Computed values

1. KTe2Zr (11-20) surface (No. 160), 8.1 Å slab: HISS+SOC (remark: doubtful) E_vac − E_CBM 3.3 eV
2. SeTe (001) surface (No. 19), 16.8 Å slab: AM05 E_vac − E_CBM 4.1 eV
3. CdMgO6Zn4, (100)-oriented film, ~13 Å slab cut parallel to the {001} planes of the tetragonal parent structure: PBEsol E_vac − E_CBM 4.8 eV
4. CuOSSc (101) surface (No. 129), 13.2 Å slab: HISS E_vac − E_CBM 2.9 eV
5. PS3Sn (No. 148), 2D sheet, 2 ML: HSEsol E_vac − E_CBM 4.0 eV
6. AgS3ScSn (010) surface (No. 63), 6.8 Å slab: HISS E_vac − E_CBM 3.2 eV
7. HgZn3Te4 (Cm), (010) surface, 4.4 Å film: r2SCAN E_vac − E_CBM 3.3 eV
8. Pb3S2Se3Sn2 (11-20) surface (No. 160), 8.4 Å slab: LDA (remark: doubtful: the cells may differ in a second way, such as a distortion that only some of them made, so their differences needn't come from the stated change) E_vac − E_CBM 3.8 eV
9. KGdTe2 (R-3m), (10-10) surface, 7.7 Å film: PBEsol E_vac − E_CBM 4.3 eV
10. Li2O6RuSn (100) surface (No. 34), 9.8 Å slab: HSE06 E_vac − E_CBM 5.8 eV
11. Hf5S5Se3Te2 (Cm), sheet, 2 layers: optPBE-vdW (remark: doubtful) E_vac − E_CBM 5.1 eV
12. FeSSe (010) surface (No. 14), 11.0 Å slab: TASK E_vac − E_CBM 4.0 eV
13. germanium ditelluride (110) surface (No. 122), 12.4 Å slab: HSE06 E_vac − E_CBM 4.7 eV
14. strontium zinc oxide (100) surface (No. 62), 14.5 Å slab: HSE03 (remark: doubtful: the cells may differ in a second way, such as a distortion that only some of them made, so their differences needn't come from the stated change) E_vac − E_CBM 3.6 eV
15. AsAuO3 (100) surface (No. 12), 4.8 Å slab: HSE06 E_vac − E_CBM 4.7 eV
16. Br5ClCs2Ti (100) surface (No. 107), 11.2 Å slab: HSE06 E_vac − E_CBM 4.4 eV
17. Sr2Ti2Bi2OF2 (I4/mmm), (100) surface, 4.1 Å film: HSE06 (remark: doubtful: this k-mesh is coarse for a metal) E_vac − E_CBM 3.1 eV
18. CaOBr (C2/m), sheet, 3 layers: PBEsol E_vac − E_CBM 4.4 eV
19. Br4CaLi2 (110) surface (No. 12), 4.0 Å slab: TASK E_vac − E_CBM 0.7 eV
20. PS4Sr (110) surface (No. 2), 10.8 Å slab: r2SCAN+rVV10 E_vac − E_CBM 3.7 eV
21. Cd2HgMg2Te5 (100) surface (No. 44), 9.2 Å slab: MS0 E_vac − E_CBM 3.7 eV
22. F8MgSb2, 2D sheet: PBEsol E_vac − E_CBM 1.6 eV
23. Al2GeMgO6 (001) surface (No. 15), 10.0 Å slab: PBEsol E_vac − E_CBM 4.4 eV
24. SeTeW (No. 59), 2D sheet, layer count 1: HISS E_vac − E_CBM 3.6 eV